{"compound": "a-HfO2 with an OH site density of 6.7 sites/nm²", "system": "reaction C8H11O3Si* + H* → C8H12O3Si at a full inhibitor layer of trimethoxy(phenyl)silane (bound by SiPh(OMe)3 + H* → SiC8H11O2* + CH4O; 2.5 per nm²), 1.19 nm² of surface per supercell", "method": "transition-state theory on HSE06-D3(BJ)//r2SCAN+rVV10", "remark": "r2SCAN+rVV10 missed its lab check on layers' densities and losses; one patch of a glass that a learned potential made; with estimated vibrations", "Arrhenius desorption energy E_des of the gaseous product, T = 250 °C [eV]": 1.40, "log10 k in s⁻¹ for the product desorption step at 250 °C": 6.8}
{"compound": "bare Ru(0001)", "system": "reaction Ru(tmm)(CO)3 → Ru(tmm)(CO)2* + CO* (Ru(tmm)(CO)3 = tricarbonyl(trimethylenemethane)ruthenium) at a full inhibitor layer of butylsilane (bound by SiH3(nBu) → SiC4H10* + H2; 6.3 per nm²), 1.57 nm² cell, gas at 10 Pa", "method": "transition-state theory on optB88-vdW//r2SCAN+rVV10", "remark": "not checked against measurements; from a constrained structure, not a true saddle; other bonds change too; the final products' energy is unknown; the inhibitors move aside, over an unknown barrier; the reference layer relaxed to a lower form; with estimated vibrations", "base-10 logarithm of the per-site net rate in s⁻¹ at 150 °C, assuming no competing reactions": -87.2, "base-10 logarithm of the per-site net rate in s⁻¹ at 250 °C, assuming no competing reactions": -70.8, "base-10 logarithm of the per-site net rate in s⁻¹ at 350 °C, assuming no competing reactions": -59.6}
{"compound": "bare TiN(100)", "system": "reaction MoO2Cl2 → MoO2Cl* + Cl* at a full inhibitor layer of methanethiol (bound by MeSH → CH3S* + ½ H2; 6.2 per nm²), 1.78 nm² cell", "method": "optB88-vdW//r2SCAN+rVV10", "remark": "not checked against measurements; a product has no bond to the surface, and might desorb; other bonds change too", "ΔE_rxn (separated reactants → adsorbed products) [eV]": -0.85}
{"compound": "W(110) with a (2×1) array of threefold-coordinated O adatoms at a coverage of 0.5 ML", "system": "reaction [C6H6N]* + HfCl4 → Cl* + [C6H6N]HfCl3* at a full inhibitor layer of aniline (bound by aniline → C6H6N* + ½ H2; 3.5 per nm²), less one molecule per cell,, 1.70 nm² of surface per supercell", "method": "r2SCAN+rVV10", "remark": "not checked against measurements; from a constrained structure, not a true saddle", "ETS − E(separated reactants) [eV]": -0.70, "barrier height measured from the adsorbed state [eV]": 0.21}
{"compound": "clean Cu(111)", "system": "reaction Ru(tmm)(CO)3 → Ru(tmm)(CO)2* + CO* (Ru(tmm)(CO)3 = tricarbonyl(trimethylenemethane)ruthenium) at a full inhibitor layer of p-toluidine (bound by toluidine → C7H8N* + ½ H2; 4.0 per nm²), less one molecule per cell,, at a gas pressure of 10 Pa, in a 1.48 nm² simulation cell", "method": "transition-state theory on rev-vdW-DF2//r2SCAN+rVV10", "remark": "not checked against measurements; from a constrained structure, not a true saddle; the inhibitors move aside, over an unknown barrier; the top may be a constrained point on the way into the layer; with estimated vibrations", "kB T² d ln k/dT for the reaction from the adsorbed state at 250 °C [eV]": 0.75, "log10 of the first-order rate constant for reaction of the adsorbed species, in s⁻¹, at 250 °C": 4.8, "log10 of the reverse rate constant in s⁻¹ at 250 °C": 5.2, "log10 of the site-normalised forward rate (s⁻¹) at 250 °C, reverse step neglected": -4.4}
{"compound": "a-SiO2 with an OH site density of 4.1 sites/nm²", "system": "bis(N,N'-diisopropylacetamidinato)manganese adsorbed, 1.45 nm² of surface per supercell", "method": "rev-vdW-DF2//r2SCAN+rVV10", "remark": "not checked against measurements; one patch of a glass that a learned potential made; the slab has a lower form", "energy change on adsorption of the intact molecule (negative if bound) [eV]": -1.53}